formula & space group & method & result \\
\hline
NaLiPbCl$_4$ & No. 74 & r2SCAN+rVV10 & valence-band separation E$_{v1}$ − E$_{v2}$ 0.10 eV \\
C$_{14}$H$_{10}$CuN$_4$O$_6$S$_2$ & No. 2 & HSE06 hybrid DFT & largest magnitude of the magnetisation integrated over one Cu-centred atomic sphere 0.78 μB \\